Compound; Symmetry; Case; Functional; Remark; Result; expt.
Ti₆Cr₆SnGe₅; P6̄; -; r²SCAN; -; "highest magnetic moment on any atom 2.62 Bohr magnetons; magnetization 0.44 T; absolute DOS spin polarization at E_F 9 %; energy change from FM to the most stable non-FM ordering 129 meV per magnetic atom"; -
Ga₂N; C222₁; -; r²SCAN; -; ΔH_f -0.41 eV/atom; -
ThVO₄(112) surface; I4₁/a; -; r²SCAN; -; surface formation energy 0.86 J/m^2; -
Hg3Cd4Te6I2; Cm; (201) surface; r2SCAN+rVV10; -; surface formation energy 0.29 J/m^2; -
In₁₂P₁₀S₃(527̄0) surface; R3; -; r2SCAN+rVV10; may be polar; surface formation energy 0.85 J/m^2; -
VNi₂Sn₂; P2₁/c; -; r²SCAN; -; "D_calc 8.34 g/cm^3; formation energy with respect to competing phases 72 meV atom⁻¹; atomisation energy per atom 4.20 eV/atom; N(E_F) 0.49 per eV per atom"; -
Co₃B (tricobalt boride); Cmcm; -; r²SCAN; -; "D_calc 8.47 g/cm^3; formation energy with respect to competing phases 44 meV atom⁻¹; atomisation energy per atom 5.19 eV/atom; N(E_F) 0.80 per eV per atom"; Co3B (Pnma): density = 8.131 g/cm³ (X-ray)
TbSn₃Bi₅; R3m; -; r2SCAN+rVV10; -; mean atomic volume 33.6 Å^3/atom; -
Cu₂VO₅; C2/c; -; r²SCAN; -; "D_calc 4.62 g/cm^3; formation energy with respect to competing phases 57 meV atom⁻¹; atomisation energy per atom 4.77 eV/atom; N(E_F) 0.09 per eV per atom"; -
W₄Fe₂Ge; I4/mmm; -; r²SCAN; -; ΔH_f 0.03 eV/atom; -
Ti₂NbTc; Fm3̄m; -; r²SCAN; -; B_0 147 GPa; -
PdP; Pnma; no spin; r2SCAN+rVV10; -; ΔH_f -0.28 eV/atom; -
Ni₉Ge(001) surface; Cmmm; -; r²SCAN; -; surface formation energy 2.37 J/m^2; -
Mn8Cu3Ga5; P4/mmm; (001) surface; r²SCAN; -; surface formation energy 1.68 J/m^2; -
Fe₅Si₃(111) surface; P4/mmm; -; r²SCAN; -; work function φ 4.45 eV; -
Cs₂CeF₆; C2/c; -; r2SCAN+rVV10; -; B_0 40 GPa; -
K₂SiC₂₃N(PF₆)F₆; Pm; -; r2SCAN+rVV10; -; mean atomic volume 11.9 Å^3/atom; -
MgIn₂GeN₄; I4̄2m; -; r²SCAN; -; mean atomic volume 13.6 Å^3/atom; -
MgFe₂Ni₃Sb₃; Imm2; double counting: fixed, bands: r2scan, kelvin: 600; r2SCAN+DMFT at 600 K with a fixed double counting; -; "magnetic-ion contribution to the states at the poorer edge of the DMFT gap (0 if there is no gap or a wide band sets it) 0.00 %; mean persistent Fe moment (DMFT) 2.69 Bohr magnetons"; -
K₆Hg₃PbSn₂; Cmcm; -; r2SCAN with spin-orbit coupling; -; E_inv (r2SCAN, negative for inverted bands) 0.42 eV; -
TlRuO₄; P1; -; r²SCAN; the magnetic order is undecided; net magnetic moment μ 0.07 μB per atom; -
Ba₂Ag₄O₃; Immm; -; r²SCAN; -; ΔH_f -1.24 eV/atom; -
ZrRh₄Ir; F4̄3m; -; r²SCAN; -; "D_calc 12.51 g/cm^3; formation energy with respect to competing phases 338 meV atom⁻¹; atomisation energy per atom 5.93 eV/atom; N(E_F) 1.41 per eV per atom"; -
ZnHfRuO₆; P1̄; -; r²SCAN; -; ΔH_f -1.97 eV/atom; -